{"compound": "Li3Ag3PAs", "space_group": "P3m1", "method": "PBEsol", "formation energy per atom [eV atom⁻¹]": -0.33}
{"compound": "Cd6SSe2Te3", "space_group": "P3m1", "method": "optB88-vdW", "formation energy per atom [eV atom⁻¹]": -0.57}
{"compound": "HgZnSe2", "space_group": "P6_3mc", "method": "PBE", "formation energy per atom [eV atom⁻¹]": -0.42}
{"compound": "PrMn10Si2", "space_group": "P4/nmm", "method": "PBE", "formation energy per atom [eV atom⁻¹]": -0.15}